First-principles data

Compound	Symmetry	Method	Result
KTlPaCl6	P-31c	r2SCAN+rVV10	splitting between the top valence band and the next same-spin band 0.00 eV; magnitude of the VBM offset between spin channels 2.33 eV
Pd4CuGa	Cmmm	r2SCAN	number of electrons in occupied 4p states per Ga atom 2.1; occupied Ga 4p band centre relative to E_F -4.16 eV
YSb2	C2/m	r2SCAN+rVV10	average net Bader charge per Y atom 1.68 e; average net Bader charge per Sb atom -0.84 e
AlLa2Ru	P63cm	r2SCAN	⟨V_Bader⟩(La) 24.5 Å3; ⟨V_Bader⟩(Ru) 28.6 Å3; ⟨V_Bader⟩(Al) 20.2 Å3